Formula & Symmetry & System & Method & Remark & Result \\
\hline
FeMg2BiO6 & R3 & - & r2SCAN & - & density 6.12 g/cm³; energy above competing phases 33 meV/atom; cohesive energy 4.67 eV/atom \\
lithium zinc orthogermanate (Li2ZnGeO4) & Pc & - & r2SCAN+rVV10 & without LO-TO splitting & top optical phonon 754 cm-1 \\
YPd5Al2 & I4/mmm & - & r2SCAN, from the optical spectrum & - & plasma energy of the free electrons 4.08 eV \\
chromous orthosilicate (Cr2SiO4) & Fddd & transition: Néel & HSE06 fit to orders & - & mean-field Néel temperature by the fit to orders in HSE06 803 K; Curie-Weiss temperature by the fit to orders in HSE06 -848 K; magnon bandwidth by the fit to orders in HSE06 49 meV; magnon speed by the fit to orders in HSE06 17.0 km/s \\
BeNb4C2 & P-3m1 & - & r2SCAN & - & energy of formation -0.37 eV/atom \\
Mn2CrSbO6 & P21/c & - & r2SCAN+DMFT at 600 K with no U on the anions, paramagnetic, at long wavelengths & - & long-wave refractive index by DMFT 2.13 \\
anti-Th3P4-type Bi3La4 & - & - & r2SCAN+rVV10 & - & volume 34.3 Å³/atom \\
CrNaRb2Cl6 & Fm-3m & - & HSE06 & - & theoretical least direct gap 3.91 eV; density 2.85 g/cm³; energy above competing phases 3 meV/atom \\
β′-molybdic anhydride & - & - & Boltzmann equation in r2SCAN+U & - & share of the lattice thermal conductivity that is tunnelling between modes in r2SCAN+U at 300 K 16.85 %; ratio of the best direction's lattice thermal conductivity to the worst's at 300 K by the Boltzmann equation in r2SCAN+U 2.41; lattice thermal conductivity in its worst direction at 300 K by the Boltzmann equation in r2SCAN+U 3.12 W/(m K); mean width of the phonons, as a share of their frequency, in r2SCAN+U at 300 K 2.4 %; mean lattice thermal conductivity at 300 K by the Boltzmann equation in r2SCAN+U 4.71 W/(m K) \\
Zr3InN2 & P63/mmc & - & PBEsol & - & resistivity at 300 K of a square wire 8 nm wide 125.8 μΩ cm \\
In2Rh3Y & P-3m1 & - & r2SCAN & - & resistivity at 300 K of a square wire 8 nm wide in r2SCAN, with any correction for spin-orbit coupling 40.9 μΩ cm; Drude lifetime of the electrons at 300 K in r2SCAN, with any correction for spin-orbit coupling 32.9 fs; phonon-limited resistivity at 77 K by Ziman's formula in r2SCAN, with any correction for spin-orbit coupling 3.10 μΩ cm; plasma energy in r2SCAN, with any correction for spin-orbit coupling 2.90 eV; rise of the phonon-limited resistivity with temperature at 300 K 0.354 % per K; ratio of the highest to the lowest resistivity by direction in r2SCAN, with any correction for spin-orbit coupling 2.29 \\
Y2Fe5Ni3B2 & P6mm & - & r2SCAN & - & theoretical band gap 0.00 eV \\
Ba3Ag3In & Cmcm & (011) surface & r2SCAN & - & surface energy 0.55 J/m2 \\
ScMnBi2O6 & C2/c & - & Boltzmann equation in r2SCAN+U & without scattering by spins & ratio of the best direction's lattice thermal conductivity to the worst's at 300 K by the Boltzmann equation in r2SCAN+U 1.32; lattice thermal conductivity in its worst direction at 300 K by the Boltzmann equation in r2SCAN+U 1.97 W/(m K); mean lattice thermal conductivity in r2SCAN+U at 300 K 2.34 W/(m K) \\
Th3PtTe2 & C2/m & - & r2SCAN+rVV10 & - & theoretical band gap 0.00 eV \\
Be2ZnSe3 & Cmc21 & - & r2SCAN+rVV10 & - & density 4.74 g/cm³; energy above competing phases 11 meV/atom; cohesive energy 3.82 eV/atom \\
SC16 GaAs & Pa-3 & - & r2SCAN with spin-orbit coupling & - & band gap by r2SCAN with spin-orbit coupling 0.00 eV \\
Al4Zn2Sr & Cmmm & - & r2SCAN+rVV10 & - & net moment 0.00 μB/atom \\
BaS3 & P-421m & carriers: holes & HSE06 without spin-orbit coupling, averaged at 300 K, over all directions & - & mean hole mass in HSE06 without spin-orbit coupling 1.574 mₑ \\
Ca4LaTe5 & I4/m & - & r2SCAN & - & contrast of the reflectance between polarisations at 633 nm 1 points; mean ε2 of the transitions between bands from 800 to 2500 nm 1.4; mean absorption of a small sphere in water from 700 to 1350 nm 6.2 μm² per μm³; mean absorption of a small sphere in water from 400 to 700 nm 1.8 μm² per μm³ \\
Bi2In5Te & I4/mcm & (112) surface & r2SCAN+rVV10 & - & surface energy 0.45 J/m2 \\
Tl3SiTe3 & P-1 & - & r2SCAN+rVV10 & - & volume 33.3 Å³/atom \\
TiPb3O5 & P21 & - & r2SCAN, on the structure from r2SCANh & - & electronic permittivity in r2SCAN 4.99 \\
Fe2Mo Laves phase & - & - & r2SCAN & - & largest atomic moment 2.72 μB; magnetisation 1.60 T; size of the spin polarisation at Fermi level 0.00 %; lead of parallel spins over the best other order 23 meV per magnetic atom \\
Ru3CoSc4 & I4/mmm & - & r2SCAN & - & density 6.95 g/cm³; energy above competing phases 8 meV/atom; cohesive energy 5.47 eV/atom; states at Fermi level 0.65 per eV per atom \\
TaGe & P213 & - & isotropic Eliashberg theory in PBEsol & - & superconducting temperature by isotropic Eliashberg theory 0.0 K \\
Hf6C5 & C2/m & - & r2SCAN+rVV10 & - & bulk modulus 213 GPa \\
MnCaSi2O6 & C2/c & - & HSE06 & - & birefringence at 193 nm on HSE06's bands 0.028; refractive index at 193 nm on HSE06's bands 1.90 \\
Lu6Te2S & P21/c & - & r2SCAN & - & volume 25.7 Å³/atom \\
ZrTa2C3 & Immm & (103) surface & r2SCAN & - & surface energy 1.72 J/m2 \\
Nd2Pt3P & Fmmm & - & r2SCAN & 4f moments left out & net moment 0.00 μB/atom \\
InY2 & P63/mmc & (0001) surface & r2SCAN+rVV10 & - & surface energy 1.33 J/m2 \\